Calculated properties

Q: What does PBEsol give for the Cd_In defect in Ag₃InMg₄ (P4/mmm) (1 in 4)?
A: The substitution energy is -0.12 eV.

Q: What does r²SCAN+rVV10 give for the Pb_Ge defect (site 2 of 13) in ordered Ge₆.₅Si₀.₅C (P1) (1 in 26)?
A: The substitution energy is 0.33 eV.

Q: What does HSE06 give for VPd2 (Immm)?
A: The DOS near E_F (about ±0.2 eV) is 0.629 states/eV per atom and the average band velocity magnitude at E_F is 5.389 10⁵ m/s.

Task: estimate the optB88-vdW result for the Zr_Ir defect in iridium dioxide (P4₂/mnm) (1 in 8) (remark: doubtful: it includes the strain energy of another functional's geometry).
Answer: substitution energy -7.16 eV